{"formula": "Ag2ZnGeTe4", "sg": "I-4", "xc": "SCAN+rVV10", "E_f [eV atom⁻¹]": -0.15}
{"formula": "Mn3Ti2Y", "sg": "No. 123", "xc": "DFT (PBEsol)", "remark": "without LO-TO splitting", "highest Γ-point phonon frequency [cm-1]": 248}
{"formula": "Al3In2P5", "sg": "No. 119", "case": "under 1 GPa", "xc": "MACE-MPA-0+D3(BJ) (machine-learned potential)", "remark": "without LO-TO splitting", "highest Γ-point phonon frequency [cm-1]": 447}
{"formula": "Hg3S2Se", "sg": "Cmc21", "xc": "PET-OMat-S+D3(BJ) (machine-learned potential)", "frequency of the lowest Γ-point optical mode (negative values denote imaginary frequencies) [cm-1]": 20.13, "κl,avg (300 K) [W m-1 K-1]": 0.435, "direction-averaged lattice contribution to the thermal conductivity at 300 K with every element isotopically pure [W m-1 K-1]": 0.435}
{"formula": "Li4HgN2", "sg": "R-3m", "xc": "PET-OMAD-S (machine-learned potential)", "atomic volume [Å³ per atom]": 10.9}
{"formula": "SnSi3", "sg": "No. 156", "xc": "PET-OMat-S (machine-learned potential)", "κl,avg (300 K) [W m-1 K-1]": 38.63, "basal-plane (⊥ c) lattice thermal conductivity at T = 300 K [W m-1 K-1]": 44.52, "lattice thermal conductivity in the c direction at 300 K [W m-1 K-1]": 26.87, "direction-averaged lattice contribution to the thermal conductivity at 300 K with every element isotopically pure [W m-1 K-1]": 42.62}
{"formula": "MgCs2H4", "sg": "No. 139", "case": "ε_[100] = +1.6%, uniaxial", "xc": "AM05", "strain energy [meV atom⁻¹]": 0.526, "axial stress under uniaxial loading (tensile positive) [GPa]": 0.523}
{"formula": "Ge5C3", "sg": "No. 8", "case": "(001) biaxial strain, ε = -1%", "xc": "v2-sregTM", "electronic density of states near the Fermi level (within about 0.2 eV) [states/eV per atom]": 0.116}
{"formula": "CaRaBaTeO6", "sg": "No. 216", "xc": "DFT (PBEsol)", "low-frequency dielectric constant": 18.8}
{"formula": "Al4GaN2Sb3", "sg": "No. 119", "xc": "DFT (PBEsol)", "remark": "without LO-TO splitting", "highest Γ-point phonon frequency [cm-1]": 527}
{"formula": "ZnY2GeO6", "sg": "No. 146", "xc": "SevenNet-0 (machine-learned potential)", "E_f [eV atom⁻¹]": -2.56}
{"formula": "Rb2AsPSe6", "sg": "Imm2", "xc": "DFT (r2SCAN)", "atomic volume [Å³ per atom]": 32.4}
{"formula": "AlBN2", "sg": "No. 160", "case": "under 6 GPa", "xc": "TM", "atomic volume [Å³ per atom]": 8.0}
{"formula": "MoV", "sg": "No. 221", "xc": "DFT (LDA)", "electronic density of states near the Fermi level (within about 0.2 eV) [states/eV per atom]": 0.620, "Fermi-surface average of vF [10⁵ m/s]": 7.301, "shear modulus (VRH average) [GPa]": 81.67, "VRH Young's modulus [GPa]": 221.5, "elastic stiffness coefficient c11 [GPa]": 440.3, "elastic stiffness coefficient c12 [GPa]": 165.6}
{"formula": "Zn2TaTi", "sg": "No. 123", "xc": "hybrid DFT (HSE06)", "frequency of the lowest Γ-point optical mode (negative values denote imaginary frequencies) [cm-1]": 125.6}
{"formula": "CaMnS2O8", "sg": "C2/m", "case": "on the lattice of CaCoS2O8", "xc": "AM05+U+SOC", "net magnetization [μB/atom]": 0.42}